{"compound": "C at the Σ3 (111)[1-10] symmetric tilt grain boundary in fcc Cu", "system": "one solute atom per 0.66 nm²", "method": "RPBE", "remark": "only its sign in r2SCAN was checked against measurements", "effect of solute on work of separation, per solute atom, Rice-Wang (positive = cohesion-enhancing, negative = embrittling), ground-state solute site on either fracture surface [eV]": -0.19}
{"compound": "F at the Σ13 (431)[-111] STGB in bcc Mo", "system": "one solute atom per 1.01 nm²", "method": "PBEsol", "remark": "only its sign in r2SCAN was checked against measurements", "Rice-Wang change in work of separation per solute atom, solute left in its as-cleaved position (negative if embrittling) [eV]": -3.01}